DFT results

When orthorhombic ordered Ta₀.₅Nb₀.₅TiO₄ (space group No. 47) is calculated with r²SCAN, the volume is 11.2 Å³/atom.